DFT results

Task: estimate the r²SCAN with HSE06 band edges result for an aluminum substitutional on zinc in Dy2ZnS4 (Pnma, no. 62) (under the most favorable growth conditions for the defect) (remark: further charges may be stable).
Answer: formation energy for E_F in the middle of the band gap -0.72 eV

Task: estimate the PBE0 result for a carbon substitutional on boron in h-BN.
Answer: donor level (+1/0) above E_v 4.00 eV and acceptor level (0/-1) above E_v 5.77 eV

Task: estimate the DFT-r2SCAN result for the (10-10) surface of ZrRhSn (P-62m, no. 189) (Zr-terminated, with Rh beneath).
Answer: vertical relaxation of surface zirconium (negative towards the centre of the slab) -0.24 Å

Q: What does r²SCAN+rVV10 with HSE06 band edges give for a cobalt substitutional on indium in BiInS3 (P21/m, no. 11)?
A: The zero-phonon line energy E_ZPL for capture of a hole by the defect with charge -2 is 1.81 eV, the relaxation energy for hole capture in charge state -2 is 0.21 eV, the free-to-bound emission peak (radiative hole capture, initial q = -2) is 1.60 eV and the emission FWHM at room temperature for hole capture in charge state -2 is 0.24 eV.

Task: estimate the r²SCAN+rVV10 result for the (010) surface of ZnInF3 (Cmcm) (ending in In over 2 F, from the bulk band edges).
Answer: ionization potential (IP) 4.5 eV

Q: What does r²SCAN+rVV10 give for Sb3TeI4Cl3 (P3m1, no. 156)?
A: The formation energy per atom is -0.6 eV atom⁻¹.

Q: What does DFT-HSE06 give for Sn on Si's site next to Zn on Si's site in diamond cubic Si (Fd-3m)?
A: The pair binding energy for Fermi level at the valence band maximum (energy released on pairing) is 0.43 eV, the pair binding energy for Fermi level in the middle of the gap (energy released on pairing) is 0.30 eV, the pair binding energy for Fermi level at the conduction band minimum (energy released on pairing) is 0.00 eV and the pair binding energy for neutral defects (energy released on pairing) is 0.43 eV.

Q: What does r²SCAN with HSE06 band edges give for an iron substitutional on zirconium in polar orthorhombic ZrO2?
A: The donor level (+1/0) above E_v is 1.27 eV, the donor level (+1/0) below E_c is 4.22 eV, the acceptor level (0/-1) above E_v is 1.40 eV, the acceptor level (0/-1) below E_c is 4.10 eV, the double acceptor level (-1/-2) above E_v is 3.58 eV and the double acceptor level (-1/-2) below E_c is 1.92 eV.